DFT results

compound; space group; system; method; result
Cu7Ni2; P-31m; -; DFT-r2SCAN; "cell parameter a 4.341 Å; c-axis length 6.151 Å; mass density 9.301 g/cc; average nearest-neighbor distance ⟨d_NN⟩ 2.499 Å; shortest interatomic distance d_min 2.498 Å"
Au2Pd9Zr; P4/mmm; point defect Ag_{Au}, substituted fraction x = 1/4; DFT-r2SCAN; "cell parameter a 3.973 Å; c-axis length 11.94 Å; mean dopant–neighbour distance over the 12 closest atoms 2.817 Å; volume change per atom -0.085 %"
BaB6; Pm-3m; Sr substituting for Ba, 1 in 8; DFT-r2SCAN; "cell parameter a 4.258 Å; mean dopant–neighbour distance over the 24 closest atoms 3.126 Å; volume change per atom -0.659 %"
NTi4; Pm-3m; point defect F_{N}, 25% F doping; DFT-r2SCAN; "cell parameter a 4.175 Å; mean dopant–neighbour distance over the 6 closest atoms 2.157 Å; volume change per atom 1.225 %"
Sc4CoPd2Zn; R-3m; -; DFT-r2SCAN; "cell parameter a 4.603 Å; c-axis length 22.66 Å; mass density 6.196 g/cc; average nearest-neighbor distance ⟨d_NN⟩ 2.748 Å; shortest interatomic distance d_min 2.712 Å"
Co3PdNi4; Pm; Rh substituting for Co (next to 6 Co, 5 Ni and 1 Pd), 1 in 12; DFT-PBEsol; "cell parameter a 4.326 Å; cell parameter along the b axis 2.521 Å; c-axis length 8.172 Å; mean dopant–neighbour distance over the 12 closest atoms 2.545 Å; volume change per atom 1.069 %"
F6Fr3Lu; I4/m; -; DFT-r2SCAN; "cell parameter a 6.910 Å; c-axis length 10.20 Å"
AlCu4Ga3O8; P2/m; point defect Cd_{Ga} (site 2 of 3), substituted fraction x = 1/6; DFT-r2SCAN; "cell parameter a 5.212 Å; cell parameter along the b axis 2.989 Å; c-axis length 11.36 Å; mean dopant–neighbour distance over the 6 closest atoms 2.178 Å; volume change per atom 3.890 %"
AuCuNi2; I-4m2; -; DFT-r2SCAN; "cell parameter a 3.701 Å; c-axis length 7.310 Å"
P4Sc2Ti3Zr3; Pmm2; -; DFT-r2SCAN; "cell parameter a 3.756 Å; cell parameter along the b axis 3.763 Å; c-axis length 14.52 Å; mass density 5.106 g/cc; average nearest-neighbor distance ⟨d_NN⟩ 2.667 Å; mean nearest-neighbour (NN) distance of zirconium for a coordination number of 5 2.694 Å"
Au5InSb2; P21/m; point defect Cd_{In}, substituted fraction x = 1/4; DFT-r2SCAN; "cell parameter a 4.890 Å; cell parameter along the b axis 12.39 Å; c-axis length 5.887 Å; mean dopant–neighbour distance over the 3 closest atoms 2.835 Å; volume change per atom -0.229 %"
BaF6Re; R-3m; point defect Mn_{Re}, substituted fraction x = 1/8; DFT-PBEsol; "cell parameter a 7.450 Å; c-axis length 7.289 Å; mean dopant–neighbour distance over the 6 closest atoms 1.815 Å; volume change per atom -0.902 %"